Computed values

According to DD-r2SCANH, C₂SF₆ (P2₁/m) has an offset of the lowest direct gap above the band gap computed with DD-r²SCANH of 0.09 eV.
According to DD-r2SCANH with spin-orbit coupling, Li₂PbGeS₄ (I-42m) has an offset of the lowest direct gap above the band gap computed with DD-r²SCANH of 0.06 eV.
At the DD-r2SCANH level, SiCH₂ (P3m1) shows an offset of the lowest direct gap above the band gap computed with DD-r²SCANH of 1.19 eV.
According to DD-r2SCANH with spin-orbit coupling, GaAlSe3 (Cc) has an offset of the lowest direct gap above the band gap computed with DD-r²SCANH of 0.13 eV.
At the DD-r2SCANH with spin-orbit coupling level, BeGa₂Te₄ (I-4) shows an offset of the lowest direct gap above the band gap computed with DD-r²SCANH of 0.31 eV.
According to DD-r2SCANH with spin-orbit coupling, HfSn3O8 (Cmmm) has an offset of the lowest direct gap above the band gap computed with DD-r²SCANH of 0.00 eV.
At the DD-r2SCANH with spin-orbit coupling level, CuGaSi₂P₄ (I-42m) shows an offset of the lowest direct gap above the band gap computed with DD-r²SCANH of 0.11 eV.
At the DD-r2SCANH with spin-orbit coupling level, c-Zr₃N₄ shows an offset of the lowest direct gap above the band gap computed with DD-r²SCANH of 0.00 eV.